{"compound": "Ga₂SiGeO₆", "space_group": "P31m, #157", "method": "DFT-HSE06", "energy of mixing from GaGeO3 and GaSiO3 in the P-31m structure [meV/atom]": -12.47}